{"compound": "LiAlSe2", "space_group": "Pna21", "system": "(010) surface, 8.3 Å film", "method": "optB88-vdW", "ionization potential [eV]": 6.23}
{"compound": "Sr2Au2PAs", "space_group": "P-6m2", "system": "(11-20) surface, 11.0 Å film", "method": "DFT-PBEsol", "ionization potential [eV]": 3.77}
{"compound": "SrMgSi", "space_group": "Pnma", "system": "(100) face, 7.7 Å film", "method": "DFT-PBEsol", "ionization potential [eV]": 3.45}
{"compound": "ZnBi2F12", "system": "free-standing 2D crystal", "method": "HISS", "ionization potential [eV]": 13.03}
{"compound": "NaCrSe2", "space_group": "R3m", "system": "(11-20) face, 9.3 Å film", "method": "hybrid DFT (HSE06)", "ionization potential [eV]": 4.88}
{"compound": "In2SbBi", "space_group": "I-42d", "system": "(110) surface, 4.7 Å film", "method": "HLE16", "ionization potential [eV]": 5.64}
{"compound": "ZrF4", "space_group": "P21/c", "system": "(001) face, 7.7 Å film", "method": "hybrid DFT (HSE06)", "ionization potential [eV]": 11.78}
{"compound": "NpCl4", "space_group": "I41/amd", "system": "(110) face, 11.6 Å film", "method": "DFT (r2SCAN)", "remark": "doubtful: the cell isn't fully relaxed", "ionization potential [eV]": 6.94}
{"compound": "GaSe2", "space_group": "P-1", "system": "free-standing 2D crystal, 1 layer", "method": "DFT (LDA)", "ionization potential [eV]": 4.78}
{"compound": "MgLaNO", "space_group": "Pca21", "system": "(100) face, 14.2 Å film", "method": "DFT-PBEsol", "ionization potential [eV]": 3.44}
{"compound": "ordered Ga0.5Al0.5Sb", "space_group": "Pmn21", "system": "(100) face, 17.3 Å film", "method": "DFT (r2SCAN)", "ionization potential [eV]": 4.86}
{"compound": "inverse trirutile Cr2WO6", "space_group": "P42/mnm", "system": "(100) surface, 4.6 Å film", "method": "hybrid DFT (HSE06)", "remark": "not the ground state", "ionization potential [eV]": 6.98}
{"compound": "TiGeO4", "system": "slab model of the (100) surface, about 9 Å thick (on the ordered crystal's own axes), with Sn for the outermost Ti", "method": "hybrid DFT (HSE06)", "ionization potential [eV]": 7.57}
{"compound": "LiCdInSe3", "space_group": "Cm", "system": "(010) face, 8.4 Å film", "method": "DFT-PBEsol", "ionization potential [eV]": 5.91}
{"compound": "SrB2C2", "space_group": "I4/mcm", "system": "(100) surface, 10.8 Å film", "method": "hybrid DFT (HSE06)", "ionization potential [eV]": 4.81}
{"compound": "InSiTe3", "space_group": "C2/m", "system": "free-standing 2D crystal, 1 layer", "method": "r²SCAN+D3(BJ)", "ionization potential [eV]": 5.48}
{"compound": "BaI4", "space_group": "P-1", "system": "(100) surface, 17.2 Å film", "method": "DFT-PBEsol", "ionization potential [eV]": 5.89}
{"compound": "Sr2Sb2Te", "space_group": "I4/mmm", "system": "(100) face, 8.6 Å film", "method": "DFT (r2SCAN)", "ionization potential [eV]": 4.37}
{"compound": "ThNI", "space_group": "P4/nmm", "system": "free-standing 2D crystal, 1 layer", "method": "TASK", "ionization potential [eV]": 6.17}
{"compound": "LaCoN3", "space_group": "P-1", "system": "(100) face, 4.0 Å film", "method": "BLYP", "ionization potential [eV]": 2.56}
{"compound": "RbSbF3Br", "space_group": "P-1", "system": "(010) face, 13.6 Å film", "method": "DFT (r2SCAN)", "ionization potential [eV]": 6.14}
{"compound": "CaHfO3", "space_group": "R-3", "system": "(11-20) face, 5.5 Å film", "method": "AM05", "ionization potential [eV]": 5.60}
{"compound": "Cd2HgS2Se", "space_group": "Imm2", "system": "(010) face, 4.2 Å film", "method": "hybrid DFT (HSE06)", "ionization potential [eV]": 6.07}
{"compound": "CuAlSe2", "space_group": "R3m", "system": "(11-20) face, 7.9 Å film", "method": "r²SCAN+rVV10", "ionization potential [eV]": 5.35}